- α-cristobalite SiO2(101) with 4.9 single silanols per nm², band of the symmetric C-H stretch of CH3 bonded to Si (3 modes per cell) at the reacting site before the step O-SiMe3* + Si2Cl6 → O-Si(SiCl3)Cl2* + SiMe3Cl (earlier: SiMe3(NMe2) binds at O-H and loses NMe2 as HNMe2; SiCl3 = trichlorosilyl), 1.6 nm² cell: rev-vdW-DF2 mean bond length ⟨r⟩ of the stretching bonds 1.103 Å